Within DFT (r2SCAN), monoclinic CmIrO4 (space group P2_1/c) is found to have a Cm spin moment magnitude (with SOC) of 5.99 Bohr magnetons, a magnitude of the spin contribution to the iridium magnetic moment in the presence of SOC of 0.60 Bohr magnetons and a net spin magnetisation including spin-orbit coupling of 5.13 μB per formula unit.